DFT results

With LDA, we obtain for Cd2Fe3Si (space group R-3m) (biaxial ε_∥ = +2.4%, (0001) plane) a calculated band-gap energy of 0.00 eV.
With GGA-PBEsol, we obtain for Zn4Cd2Te5Se (space group Cm) an effective mass of electrons of 0.08 m₀.
Calculations on MgZn4SSe4 (space group R3m) with GGA-PBEsol yield an average volume per atom of 22.4 A^3/atom.
With PET-OMat-S (machine-learned potential), we obtain for ordered AlAs0.25P0.75 (space group P3m1) a heat of formation of -0.58 eV/atom.
With r²SCAN, we obtain for Ca5MgS6 (space group C2/m) an average volume per atom of 22.2 A^3/atom.
Calculations on stannite Ag2ZnSnS4 (biaxial ε_∥ = +1.5%, (001) plane) with HSE yield a lowest ω_opt(Γ) (< 0 if imaginary) of 50.59 cm^-1.
With r²SCAN-L, we obtain for WNi3Zn2 (space group P4/mmm) a DOS within ~0.2 eV of E_F of 0.543 states/eV per atom.
Calculations on Ti3VW2Rh3Ga3 (space group Imm2) with HSE (remark: not the ground state) yield a calculated band-gap energy of 0.00 eV.
Calculations on Co2PtNi (space group I4/mmm) (biaxial ε_∥ = -3%, (100) plane) with PBEsol+DMFT yield a largest persistent d-electron local moment in the paramagnet of 1.254 Bohr magnetons, a highest instantaneous on-site magnetic moment of the d electrons of 1.774 Bohr magnetons and a quasiparticle mass enhancement of 2.962.
Calculations on double perovskite Ba2MgWO6 (space group Fm-3m) with M06 yield a calculated band-gap energy of 5.23 eV.
Calculations on ordered BaS0.25Se0.75 (space group Cmmm) (biaxial ε_∥ = +2.4%, (100) plane) with GGA-PBEsol yield an average volume per atom of 35.3 A^3/atom.
With B1WC, we obtain for Ba3Ag2Cd2As4 (space group P-3m1) a calculated band-gap energy of 0.59 eV.
Calculations on PdAu4Sn (space group P-1) with HSEsol yield an average volume per atom of 17.2 A^3/atom.
Calculations on K2ZnGeCl6 (space group R3) with DD-r²SCANH yield a calculated band-gap energy of 6.94 eV.
With HSE06+D3(BJ), we obtain for 1T-TiTe2 (shear strain of +3% between the [1-100] and [11-20] directions) a lowest ω_opt(Γ) (< 0 if imaginary) of 112.3 cm^-1.
With GGA-PBEsol, we obtain for CaZn3O4 (space group P-43m) an effective mass of electrons of 0.25 m₀.
With MEAM (force field), we obtain for AuCd-type MoPt (biaxial ε_∥ = -1.6%, (010) plane) (remark: without LO-TO splitting) a maximum zone-center phonon frequency (no LO-TO splitting) of 375 cm^-1.
With HISS, we obtain for Rh5Ge3 (space group Cmmm) a DOS within ~0.2 eV of E_F of 0.276 states/eV per atom.
With GGA-PBEsol, we obtain for Cu4MnSe4 (space group I-42m) a magnetic moment per atom of 0.33 μ_B/atom.
With GGA-PBEsol, we obtain for Mg2SnGeAs2P2 (space group C2) an effective mass of electrons of 0.10 m₀.
With MACE-MPA-0 (machine-learned potential), we obtain for CsRbH2S2 (space group Pm) a lowest ω_opt(Γ) (< 0 if imaginary) of 36.62 cm^-1.
Calculations on HfNbW2N4 (space group P3m1) with LDA yield a DOS within ~0.2 eV of E_F of 0.457 states/eV per atom.
Calculations on Ga3Al2N4P (space group R3m) with PET-OMAD-S (machine-learned potential) yield a Voigt–Reuss–Hill shear modulus of 77.41 GPa, a Young's modulus (Voigt–Reuss–Hill average) of 198.8 GPa, an elastic modulus C11 of 258.3 GPa, an elastic modulus C12 of 100.9 GPa, an elastic modulus C13 of 84.83 GPa and an elastic modulus C33 of 326.3 GPa.
With rev-vdW-DF2, we obtain for wurtzite InSb (space group P63mc) (+5.4% shear strain between [1-100] and [0001]) a lowest ω_opt(Γ) (< 0 if imaginary) of 26.35 cm^-1.